Co12Ag3Pd (P-6m2) was studied in EAM (force field), where its polycrystalline shear modulus in the Voigt-Reuss-Hill approximation equals 52.84 GPa, its Hill Young's modulus E_H equals 142.9 GPa, its elastic stiffness constant C11 equals 233.4 GPa, its elastic stiffness constant C12 equals 139.8 GPa, its elastic stiffness constant C13 equals 110.7 GPa and its elastic stiffness constant C33 equals 266.0 GPa.